Simulation summary

According to TASK, N-decorated O vacancy near the interface of amorphous SiO2 on amorphous InGaZnO4 (3.3 Å into the a-InGaZnO4 from interface 1) (remark: one site in one model; the passivant doesn't stay bonded at the defect; includes a wider rearrangement of the stack; an unsure charge correction; the same calculation in HSE06 missed its lab check) has a (+5/-1) charge transition level above the VBM of amorphous InGaZnO4 of 1.41 eV.